| Crystal | Space group | Case | Functional | Remark | Result | experiment |
|---|---|---|---|---|---|---|
| VTiZrN₃ | P3m1 | -4.5% biaxial strain in the (11-20) plane | WC | - | density of electronic states g(E) within roughly 0.2 eV on either side of the Fermi level 0.554 states/eV per atom | - |
| Ag₃V | P6₃/mmc | - | rSCAN | - | density of electronic states g(E) within roughly 0.2 eV on either side of the Fermi level 0.761 states/eV per atom; largest atomic spin magnetic moment 2.778 Bohr magnetons | - |
| InNi₂Pd | P4/mmm | - | r2SCAN meta-GGA | - | density of electronic states g(E) within roughly 0.2 eV on either side of the Fermi level 0.742 states/eV per atom; average electron speed at the Fermi level 3.056 10⁵ m/s; spin polarization around the Fermi energy -66.48 %; GH 66.53 GPa; E_Hill 176.1 GPa; elastic stiffness coefficient c11 227.8 GPa | - |
| Ni₆CoSb | P4/mmm | +1% biaxial strain in the (110) plane | DFT (PBEsol) | - | density of electronic states g(E) within roughly 0.2 eV on either side of the Fermi level 1.286 states/eV per atom; spin polarization around the Fermi energy -71.41 %; largest atomic spin magnetic moment 1.842 Bohr magnetons; E(ε) − E(0) 2.317 meV/atom; ⟨σ∥⟩ (tension positive) 3.354 GPa | - |
| ZrAu4 | I4/m | +1% biaxial strain in the (001) plane | HSE06 hybrid DFT | - | density of electronic states g(E) within roughly 0.2 eV on either side of the Fermi level 0.241 states/eV per atom; E(ε) − E(0) 0.624 meV/atom; ⟨σ∥⟩ (tension positive) 0.644 GPa | - |
| SnTlFe₆ | P4/mmm | on the lattice of Fe6AlSn | DFT (PBEsol) | - | density of electronic states g(E) within roughly 0.2 eV on either side of the Fermi level 0.760 states/eV per atom; spin polarization around the Fermi energy -31.65 %; largest atomic spin magnetic moment 2.507 Bohr magnetons; MCA energy (positive for easy-axis anisotropy) -0.007 meV/atom; magnetocrystalline anisotropy energy density (positive for an easy axis) -0.093 MJ/m³; orbital contribution to the magnetic moment of the most magnetic element 0.051 Bohr magnetons | - |
| SbBSe | R-3m | - | MS-B86bl | - | density of electronic states g(E) within roughly 0.2 eV on either side of the Fermi level 0.132 states/eV per atom | - |
| LaSe2 | P4/nmm | - | PBEsol+SOC | - | density of electronic states g(E) within roughly 0.2 eV on either side of the Fermi level 0.180 states/eV per atom | - |
| VZrCN | R3m | -0.5% uniaxial strain along [0001] | TPSS | - | density of electronic states g(E) within roughly 0.2 eV on either side of the Fermi level 0.457 states/eV per atom; average electron speed at the Fermi level 3.972 10⁵ m/s; E(ε) − E(0) 0.348 meV/atom; uniaxial stress (tension positive) -1.980 GPa | - |
| TaSe₂ | Fmm2 | - | HSE12 | - | density of electronic states g(E) within roughly 0.2 eV on either side of the Fermi level 0.597 states/eV per atom; average electron speed at the Fermi level 3.595 10⁵ m/s | - |
| Pd2Fe3Co2 | Imm2 | - | r2SCAN meta-GGA | doubtful: it relaxed to a cell whose proportions differ from the given one's by over 8% | density of electronic states g(E) within roughly 0.2 eV on either side of the Fermi level 0.666 states/eV per atom; spin polarization around the Fermi energy -64.34 %; largest atomic spin magnetic moment 3.180 Bohr magnetons | - |
| corundum-type V2O3 | R-3c | at 3 GPa | DFT (PBEsol) | - | density of electronic states g(E) within roughly 0.2 eV on either side of the Fermi level 0.309 states/eV per atom; spin polarization around the Fermi energy 18.65 %; largest atomic spin magnetic moment 1.010 Bohr magnetons | V2O3 (R-3c) at ambient pressure: ordered moment = 1.2 μB (for V) |
| SnCr₂Nb₆ | Imm2 | +1.5% biaxial strain in the (001) plane | WC | - | density of electronic states g(E) within roughly 0.2 eV on either side of the Fermi level 1.076 states/eV per atom | - |
| InGa₃As₂Bi₂ | Pmm2 | - | DFT-LDA | - | density of electronic states g(E) within roughly 0.2 eV on either side of the Fermi level 0.069 states/eV per atom | - |
| MnRh₅ | P-3m1 | - | HSE06 hybrid DFT | - | density of electronic states g(E) within roughly 0.2 eV on either side of the Fermi level 0.727 states/eV per atom; spin polarization around the Fermi energy 15.15 %; largest atomic spin magnetic moment 4.197 Bohr magnetons | - |
| Co₇Ta | Fm-3m | - | PBEsol+SOC | - | density of electronic states g(E) within roughly 0.2 eV on either side of the Fermi level 1.138 states/eV per atom; largest atomic spin magnetic moment 1.860 Bohr magnetons; maximum absolute site-resolved orbital moment m_orb 0.088 Bohr magnetons | - |
| Ni₂PtGe₄ | R-3m | +1.2% biaxial strain in the (0001) plane | DFT-LDA | - | density of electronic states g(E) within roughly 0.2 eV on either side of the Fermi level 0.332 states/eV per atom; E(ε) − E(0) 3.765 meV/atom; ⟨σ∥⟩ (tension positive) 3.339 GPa | - |
| AgPd₃Nb₂ | P4mm | - | DFT (PBEsol) | - | density of electronic states g(E) within roughly 0.2 eV on either side of the Fermi level 0.697 states/eV per atom | - |
| Au₃PS₄ | I-42m | - | r2SCAN meta-GGA | - | density of electronic states g(E) within roughly 0.2 eV on either side of the Fermi level 0.040 states/eV per atom | - |
| Co2Pt | Cmcm | -3.6% uniaxial strain along [100], other dimensions held | HSE06 hybrid DFT | - | density of electronic states g(E) within roughly 0.2 eV on either side of the Fermi level 0.310 states/eV per atom; spin polarization around the Fermi energy -23.78 %; largest atomic spin magnetic moment 2.198 Bohr magnetons | - |
| Zn₂Rh₄TiMg | P4/mmm | +1.2% shear strain between [100] and [001] | DFT-LDA | - | density of electronic states g(E) within roughly 0.2 eV on either side of the Fermi level 0.383 states/eV per atom | - |
| Ti2MnIn | P4/mmm | at 4 GPa | DFT-LDA | - | density of electronic states g(E) within roughly 0.2 eV on either side of the Fermi level 0.450 states/eV per atom; average electron speed at the Fermi level 2.582 10⁵ m/s | - |
| LaAgPb | P63mc | - | HSE06 hybrid DFT | - | density of electronic states g(E) within roughly 0.2 eV on either side of the Fermi level 0.139 states/eV per atom; GH 37.61 GPa; E_Hill 93.63 GPa; elastic stiffness coefficient c11 119.4 GPa; elastic stiffness coefficient c12 50.76 GPa; elastic stiffness coefficient c13 33.78 GPa | - |
| Pd₅MnLi₄ | P4/mmm | - | MS-B86bl | not the ground state; doubtful | density of electronic states g(E) within roughly 0.2 eV on either side of the Fermi level 0.314 states/eV per atom | - |